RPBE ΔSCF on r²SCAN+rVV10 geometries run on uncovered (0001) face of ruthenium, O atom (in C9H9O3Ru; bonded to C; one of 3 alike) of the adsorbed product of the step Ru(dmbd)(CO)3 → C9H9O3Ru* + H* (Ru(dmbd)(CO)3 dissociates at a C-H bond of one of the diene's methyls; dmbd = 2,3-dimethylbutadiene), coverage 0.99 per nm² (remark: its lab check passed, but had no case like this; the product may have lower forms; a charge-transfer final state, so the main line may lie higher) finished: oxygen 1s electron binding energy below the Fermi level after calibration against a single experimental peak = 533.26 eV
PBEsol ΔSCF on r²SCAN+rVV10 geometries run on fluorinated anatase TiO2(101), with 5.2 terminal F and 5.2 bridging F per nm², surface O atom (bonded to 3 Ti; 2.0 Å below the surface's top heavy atom; one of 6 alike) (remark: its lab check passed, but had no case like this) finished: O 1s BE (vs. E_vac, one-point calibration to experiment) = 537.43 eV, O 1s relative binding energy (substrate line set to zero) = 0.17 eV
PBEsol ΔSCF on r²SCAN+rVV10 geometries run on AlN(101̄0) with one OH on each surface Al atom and one H on each surface N atom, surface O atom (bonded to H and Al; accepting an H bond from N; level with the surface's top heavy atom; one of 6 alike) (remark: its lab check passed, but had no case like this; the surface is metastable, as it has a lower form) finished: O 1s BE (vs. E_vac, one-point calibration to experiment) = 536.41 eV
r²SCAN ΔSCF on r²SCAN+rVV10 geometries run on am-Ta₂O₅ with a surface OH concentration of 4.7 per nm², surface O atom (bonded to 3 Ta; 2.8 Å below the surface's top heavy atom) (remark: its lab check passed, but had no case like this; one small patch, and a learned potential made the glass; the surface is metastable, as it has a lower form) finished: O 1s BE (vs. E_vac, one-point calibration to experiment) = 535.59 eV, O 1s relative binding energy (substrate line set to zero) = 0.36 eV, initial-state component of the O 1s binding energy shift with respect to the substrate line = 0.22 eV, O 1s final-state shift vs. the substrate line = 0.14 eV
HSE06 ΔSCF on r²SCAN+rVV10 geometries run on surface-hydroxylated (0001) α-Al₂O₃ (areal density of bridging OH = 15.3 nm⁻²), surface O atom (bonded to H and 2 Al, and to Si of the adsorbate; donating 2 H bonds to O; 0.1 Å above the adsorbate-free surface's top heavy atom; one of 2 alike) beside the adsorbed product of the step O-H* + Si2Cl6 → O-Si(SiCl3)Cl2* + HCl (SiCl3 = trichlorosilyl), coverage 0.73 per nm² (remark: its lab check passed, but had no case like this; the product may have lower forms) finished: E_B(O 1s) (adsorbate-free surface E_vac = 0, calibrated to one experimental line) = 536.31 eV, O 1s relative binding energy (substrate line set to zero) = 2.15 eV
HSE06 ΔSCF on r²SCAN+rVV10 geometries run on α-cristobalite SiO₂(101) surface with 4.9 single silanol groups per nm², surface O atom (bonded to H and Si, and to Hf of the adsorbate; 0.1 Å above the adsorbate-free surface's top heavy atom) beside the adsorbed product of the step Si-O-H* + HfCl4 → Si-O-HfCl3* + HCl (earlier: SiCl4 binds at O-H and loses Cl as HCl, then H2O replaces the grafted group's Cl with OH, releasing HCl (three times)), coverage 0.61 per nm² (remark: its lab check passed, but had no case like this; the product may have lower forms) finished: E_B(O 1s) (adsorbate-free surface E_vac = 0, calibrated to one experimental line) = 539.38 eV, O 1s relative binding energy (substrate line set to zero) = 1.43 eV
r²SCAN ΔSCF on r²SCAN+rVV10 geometries run on hydroxylated monoclinic HfO₂ (001) facet with 7.6 μ-OH groups per nm², surface O atom (bonded to H and 2 Hf, and to Hf of the adsorbate; 0.1 Å above the adsorbate-free surface's top heavy atom) beside the adsorbed product of the step O-H* + HfCl4 → O-HfCl3* + HCl, coverage 0.95 per nm² (remark: its lab check passed, but had no case like this; the product may have lower forms) finished: E_B(O 1s) (adsorbate-free surface E_vac = 0, calibrated to one experimental line) = 537.49 eV, O 1s relative binding energy (substrate line set to zero) = 2.19 eV, initial-state component of the O 1s binding energy shift with respect to the substrate line = 1.20 eV, O 1s final-state shift vs. the substrate line = 0.99 eV
r²SCAN ΔSCF on r²SCAN+rVV10 geometries run on clean amorphous InGaZnO₄ surface, surface O atom (bonded to 3 Zn, and to N of the adsorbate; 1.7 Å below the adsorbate-free surface's top heavy atom) beside reacted NF3 (split into NO (with O from the slab, on O), F (on In and Zn) and 2 × F (on Ga)), coverage 0.86 per nm² (remark: its lab check passed, but had no case like this; one small patch, and a learned potential made the glass; other products may be lower; less sure, as electrons probably drifted into a level that the hole pulls down) finished: E_B(O 1s) (adsorbate-free surface E_vac = 0, calibrated to one experimental line) = 537.67 eV, O 1s relative binding energy (substrate line set to zero) = 1.63 eV, O 1s final-state shift vs. the substrate line = 0.03 eV
HSE06 ΔSCF on r²SCAN+rVV10 geometries run on gaseous tris(acetylacetonato)indium (In(acac)3), O atom (bonded to C and In; one of 6 alike), isolated molecule (remark: its lab check passed, but lacked some of these elements) finished: O 1s BE (vs. E_vac, one-point calibration to experiment) = 536.72 eV, ΔBE(O 1s) vs. gas-phase H₂O (reference O bonded to 2 H) = -3.18 eV
PBEsol ΔSCF on r²SCAN+rVV10 geometries run on gaseous carbonyl fluoride (COF2), O atom (bonded to C), isolated molecule finished: O 1s BE (vs. E_vac, one-point calibration to experiment) = 540.61 eV, ΔBE(O 1s) vs. gas-phase H₂O (reference O bonded to 2 H) = 0.71 eV
r²SCAN ΔSCF on r²SCAN+rVV10 geometries run on Mo(110)-(2×1) with 0.5 ML of O in threefold hollow sites, O atom (in C5MoO5; bonded to C, and to Mo of the surface; O-C 1.25 Å, O-surface Mo 2.17 Å) of reacted Mo(CO)6 (split into C5MoO5 (on Mo and O) and CO (on Mo)), coverage 0.89 per nm² (remark: its lab check passed, but had no case like this; other products may be lower) finished: oxygen 1s electron binding energy below the Fermi level after calibration against a single experimental peak = 530.92 eV
PBEsol ΔSCF on r²SCAN geometries run on amorphous HfO2 between Ti3AlC(001) electrodes, O atom (bonded to 1 Al at 1.85 Å and 2 Hf at 2.03 to 2.73 Å; 2.0 Å into the amorphous HfO2 from the electrode's outer plane) in a stack (remark: atoms' shifts narrowly missed their lab check; one small model of the interface; the stack's own moments are left out; the oxide's binding energies are probably too high) finished: O 1s CEBE (zero at E_F, scale calibrated to one measured line) = 530.30 eV
PBEsol ΔSCF on r²SCAN+rVV10 geometries run on pristine RuAl (110) facet, O atom (in C2H5O; bonded to C, and to Al and Ru of the surface) of reacted Si(OEt)4 (split into C6H15O3Si (on Al and Ru) and C2H5O (on Al and Ru)), coverage 1.00 per nm² (remark: its lab check passed, but had no case like this; other products may be lower) finished: oxygen 1s electron binding energy below the Fermi level after calibration against a single experimental peak = 531.33 eV
PBEsol ΔSCF on r²SCAN+rVV10 geometries run on fluorinated wurtzite ZnO(10-10), with 11.9 F per nm² (remark: its lab check passed, but had no case like this; the surface is metastable, as it has a lower form) finished: binding energy E_b of the 1s level of interior oxygen approximately 6 Å deep (with respect to the vacuum level, aligned to one measured peak) = 537.19 eV
RPBE ΔSCF on r²SCAN+rVV10 geometries run on uncovered (111) face of copper, O atom (bonded to C, and to Cu of the surface) of intact adsorbed CF3COOH, coverage 1.14 per nm² (remark: its lab check passed, but had no case like this) finished: oxygen 1s electron binding energy below the Fermi level after calibration against a single experimental peak = 532.16 eV
PBEsol ΔSCF on r²SCAN+rVV10 geometries run on bare Ir(111), O atom (bonded to C and Si, and to Ir of the surface) of intact adsorbed SiMe3(OMe), coverage 0.98 per nm² (remark: its lab check passed, but had no case like this) finished: oxygen 1s electron binding energy below the Fermi level after calibration against a single experimental peak = 531.94 eV
PBEsol ΔSCF on r²SCAN geometries run on monoclinic HfO₂(010) slab contacted on both sides by TiN(001), O atom (bonded to 3 Hf at 2.08 to 2.12 Å; 3.1 Å from the defect's centre; 4.3 Å into the monoclinic HfO2(010) from the electrode's outer plane) at N on O's site (4.3 Å into the monoclinic HfO2(010) from the electrode's outer plane) in a stack (remark: atoms' shifts narrowly missed their lab check; one small model of the interface; the stack has a lower, rebuilt form; includes a wider rearrangement of the stack; the oxide's binding energies are probably too high) finished: O 1s CEBE (zero at E_F, scale calibrated to one measured line) = 531.65 eV
r²SCAN ΔSCF on r²SCAN+rVV10 geometries run on uncovered (110) face of tungsten, O atom (in ClMoO2; bonded to Mo, and to W of the surface) of the adsorbed product of the step MoO2Cl2 → MoO2Cl* + Cl*, coverage 0.88 per nm² (remark: its lab check passed, but had no case like this; the product may have lower forms) finished: oxygen 1s electron binding energy below the Fermi level after calibration against a single experimental peak = 529.92 eV
PBEsol ΔSCF on r²SCAN+rVV10 geometries run on hydroxylated bixbyite In2O3(111), with 3.4 bridging OH per nm², surface O atom (bonded to In, and to Mo of the adsorbate; 0.8 Å above the adsorbate-free surface's top heavy atom) beside the adsorbed product of the step O-H* + MoO2Cl2 → O-MoO2Cl* + HCl, coverage 0.56 per nm² (remark: its lab check passed, but had no case like this; the product may have lower forms; less sure, as electrons probably drifted into a level that the hole pulls down) finished: E_B(O 1s) (adsorbate-free surface E_vac = 0, calibrated to one experimental line) = 535.98 eV, O 1s relative binding energy (substrate line set to zero) = 1.92 eV
PBEsol ΔSCF on r²SCAN+rVV10 geometries run on TaN(100) (cubic, clean, distorted), O atom (bonded to Ta of the surface; one of 2 alike) of reacted O2 (split into 2 × O (on Ta)), coverage 0.65 per nm² (remark: its lab check passed, but had no case like this; the thin slab distorts; the surface is metastable, as it has a lower form; the slab is probably too thin, so it may be 0.4 eV off; other products may be lower) finished: oxygen 1s electron binding energy below the Fermi level after calibration against a single experimental peak = 530.11 eV